{"compound": "reaction Cu(hfac)(cod)(g) + 1/2 HCOOH(g) → Cu(s) + Hhfac(g) + cod(g) + 1/2 CO2(g)", "system": "Hhfac: hexafluoroacetylacetone (enol), cod: 1,5-cyclooctadiene, hfac: hexafluoroacetylacetonate", "method": "rev-vdW-DF2", "remark": "this method missed its lab check, putting depositions too far uphill", "electronic energy change of the reaction, ΔE [eV]": -0.01, "reaction Gibbs energy at 200 °C with all gaseous species at partial pressures of 1 bar [eV]": -0.84, "reaction Gibbs energy at 300 °C with all gaseous species at partial pressures of 1 bar [eV]": -1.00, "reaction Gibbs energy at 400 °C with all gaseous species at partial pressures of 1 bar [eV]": -1.16}